The neutral O vacancy (site 2 of 2) in Ta2BaNaO6 (Cmmm) (30-atom supercell, elemental reference states) was studied in DFT-PBEsol, where its defect formation enthalpy ΔHf equals 6.68 eV.
Neutral Si on the Ti site in Ti2Si3C5 (Imm2) (50-atom supercell, elemental reference states) was studied in DFT (LDA) (remark: doubtful: it includes the strain energy of another functional's geometry), where its defect formation enthalpy ΔHf equals 0.02 eV.
Neutral Sn on the Te site (site 3 of 3) in ordered Sn0.8Ge0.2Te (C2/m) (30-atom supercell, elemental reference states) was studied in optB88-vdW (remark: doubtful), where its defect formation enthalpy ΔHf equals 1.33 eV.
Within PET-OMat-S (machine-learned potential), the neutral Se vacancy (site 3 of 4) in K2B2Se7 (P-1) (44-atom supercell, elemental reference states) is found to have a defect formation enthalpy ΔHf of 0.63 eV.
Within DFT-PBEsol, the neutral Rb vacancy (next to 2 Br, 3 Cl and 1 H) in Rb4HCl2Br (P2/m) (32-atom supercell, elemental reference states) is found to have a defect formation enthalpy ΔHf of 3.32 eV.
Within DFT-r2SCAN, the neutral Zr vacancy (13-fold site) in CoZr6As2 (P31m) (27-atom supercell, elemental reference states) is found to have a defect formation enthalpy ΔHf of 2.98 eV.
The neutral Mg vacancy in LaMgSb2 (P4/nmm) (32-atom supercell, elemental reference states) was studied in DFT-PBEsol, where its defect formation enthalpy ΔHf equals -0.16 eV.
Neutral C at an interstitial site in AlCo2Mo (P4/mmm) (32-atom supercell, elemental reference states) was studied in DFT-PBEsol, where its defect formation enthalpy ΔHf equals 0.38 eV.
Neutral Nb on the Ta site (site 1 of 2) in WNbTa2Si8 (P2/m) (24-atom supercell, elemental reference states) was studied in DFT-r2SCAN, where its defect formation enthalpy ΔHf equals -0.16 eV.
Within DFT-PBEsol, a neutral S interstitial in ZnSc3Ca3S8 (R-3m) (60-atom supercell, elemental reference states) is found to have a defect formation enthalpy ΔHf of 1.04 eV.
Within DFT-PBEsol, the neutral P vacancy (site 3 of 3) in Al2B2P3Sb (R3m) (32-atom supercell, elemental reference states) is found to have a defect formation enthalpy ΔHf of 2.72 eV.
A neutral I vacancy in Rb3OI (P63/mmc) (30-atom cell, from the pure elements) was studied in DFT-PBEsol, where its defect formation enthalpy ΔHf equals 3.62 eV.